BaCa2PtAu3 (space group Imm2, no. 44) by PBEsol with the coupling to phonons → Sommerfeld coefficient 9.86 mJ/(mol K²)